Q: What does PBEsol with a finer k-mesh on r²SCAN+rVV10 geometries give for a zero-bias MIM junction of FE ZrO$_{2}$(111) (Pca2_1) with Ru(0001) on both sides (6 cation planes thick, hcp Ru strained to fit the film, abrupt single-domain model, polarization counted from cubic fluorite, polarized from bottom to top, with one O vacancy just above cation plane 1 from the bottom (by its place in the cubic fluorite), on a site that is threefold in the bulk, one per 46 Å², neutral cell) (remark: not checked against measurements; the vacancy moved to another sort of site, and these values are for that one)?
A: The uncorrected vacancy formation energy referenced to O$_{2}$ at 0 K is 3.42 eV.